Simulation summary

r2SCAN with HSE06 band edges predicts that the VPt/AlAs(001) interface (remark: this method failed its lab check) has an n-SBH of 0.83 eV and a p-SBH of 1.16 eV. r2SCAN with HSE06 band edges predicts that α-FeSi2 on Si(001), with segregated Al (remark: this method failed its lab check) has an n-SBH of 0.61 eV and a p-SBH of 0.51 eV. r2SCAN with HSE06 band edges gives the Pt/GaAs(110) interface (remark: this method failed a lab check: a barrier's change between two contacts on one III–V crystal; this method failed a lab check: a barrier's change between two nitrides or other such compounds on Si or Ge) an n-SBH of 0.70 eV and a p-SBH of 0.53 eV. In the lab, Pt on GaAs shows a Schottky barrier for electrons of 0.86 eV (300 K, vacuum cleaved, photoresponse) and a Schottky barrier for holes of 0.48 eV (300 K, p-type). r2SCAN with hybrid band edges predicts that the a-La$_{0.8}$Zr$_{0.2}$O$_{0.97}$N$_{0.42}$–GaN interface (remark: a learned potential made the glass; this method failed a lab check: barrier for electrons) has a conduction band offset (CBO, barrier for electrons) of 1.11 eV. r2SCAN with HSE06 band edges gives the ScCu$_{2}$Ga/6H-SiC(000$\bar{1}$) interface (remark: this method failed its lab check) an n-SBH of 0.89 eV and a p-SBH of 2.02 eV. r2SCAN with HSE06 band edges gives the LaTe/4H-SiC(0001) interface (remark: this method failed its lab check) an n-SBH of 1.34 eV and a p-SBH of 1.80 eV. r2SCAN+rVV10 with HSE06 band edges predicts that the cubic LaRu$_{2}$(111)/trigonal HfS$_{2}$(0001) interface (remark: this method failed a lab check: a barrier's change between two metals on one substrate) has an n-SBH of 0.23 eV and a p-SBH of 1.62 eV. r2SCAN with hybrid band edges predicts that amorphous Dy0.7Y0.3O1.5 on 3C-SiC (remark: a learned potential made the glass; this method failed its lab check; 4f levels left out) has a conduction band offset (CBO, barrier for electrons) of 2.645 eV and a valence band offset (VBO, barrier for holes) of 0.539 eV. r2SCAN+rVV10 with HSE06 band edges gives Fd-3m LiZn(110) on I-42d CdSnP2(110) (remark: this method failed a lab check: a barrier's change between two metals on one substrate) an n-SBH of 0.16 eV and a p-SBH of 1.04 eV. r2SCAN with HSE06 band edges predicts that the V$_{5}$Si$_{3}$/AlSb(110) interface (remark: this method failed its lab check) has an n-SBH of 0.69 eV and a p-SBH of 0.88 eV. r2SCAN with HSE06 band edges predicts that the NbB$_{2}$/AlGaN$_{2}$(10$\bar{1}$0) interface (remark: this method failed its lab check) has an n-SBH of 1.35 eV and a p-SBH of 2.83 eV. r2SCAN+rVV10 with HSE06 band edges gives monolayer MoSe2 on Pb(111) (remark: this method failed a lab check: a barrier's change between two contacts, against spectra) an n-SBH of 0.452 eV and a p-SBH of 1.353 eV. r2SCAN+rVV10 with HSE06 band edges gives Pm-3n Nb3Sn(111) on P-3m1 SrMg2Sb2(0001) (remark: this method failed a lab check: a barrier's change between two metals on one substrate) an n-SBH of 0.51 eV and a p-SBH of 0.79 eV. r2SCAN+rVV10 with HSE06 band edges gives the bcc Nb(110)/tetragonal Cu$_{2}$ZnSiTe$_{4}$(001) interface (remark: this method failed a lab check: a barrier's change between two metals on one substrate) an n-SBH of 0.56 eV and a p-SBH of 0.31 eV. r2SCAN+rVV10 with HSE06 band edges gives single-layer WS$_{2}$ supported on Tl(0001) (remark: this method failed a lab check: a barrier's change between two contacts, against spectra) an n-SBH of 0.283 eV and a p-SBH of 1.783 eV. r2SCAN+rVV10 with HSE06 band edges predicts that the monoclinic NbSb$_{2}$(20$\bar{1}$)/tetragonal SrHCl(001) interface (remark: this method failed a lab check: a barrier's change between two metals on one substrate) has an n-SBH of 2.93 eV and a p-SBH of 2.11 eV. r2SCAN with HSE06 band edges predicts that the Ag$_{3}$Sb/6H-SiC(000$\bar{1}$) interface (remark: this method failed its lab check) has an n-SBH of 2.56 eV and a p-SBH of 0.35 eV. r2SCAN+rVV10 with HSE06 band edges gives the hcp Lu(0001)/chalcopyrite AgInTe$_{2}$(110) interface (remark: this method failed a lab check: a barrier's change between two metals on one substrate) an n-SBH of -0.08 eV and a p-SBH of 0.88 eV. r2SCAN with HSE06 band edges predicts that the CoGa$_{3}$/GaN(000$\bar{1}$) interface (remark: this method failed its lab check) has an n-SBH of 0.88 eV and a p-SBH of 2.28 eV. r2SCAN+rVV10 with HSE06 band edges predicts that the cubic AuZn(110)/stannite Ag$_{2}$ZnSnS$_{4}$(103) interface (remark: this method failed a lab check: a barrier's change between two metals on one substrate) has an n-SBH of 0.23 eV and a p-SBH of 1.10 eV. r2SCAN with hybrid band edges gives the a-Nb$_{0.8}$La$_{0.2}$O$_{2.3}$–GaN interface (remark: a learned potential made the glass; this method failed a lab check: barrier for electrons) a conduction band offset (CBO, barrier for electrons) of 1.06 eV. r2SCAN with HSE06 band edges predicts that the YAu/F-terminated diamond(111) interface (remark: this method failed its lab check) has an n-SBH of 0.32 eV and a p-SBH of 4.98 eV. r2SCAN+rVV10 with HSE06 band edges predicts that an Ir(111) coating on brookite-structured TiO$_{2}$(001) has an n-SBH of 1.00 eV. r2SCAN+rVV10 with HSE06 band edges predicts that the orthorhombic AuSn$_{4}$(001)/rhombohedral Al$_{4}$C$_{3}$(0001) interface (remark: this method failed a lab check: a barrier's change between two metals on one substrate) has an n-SBH of 0.58 eV and a p-SBH of 1.56 eV.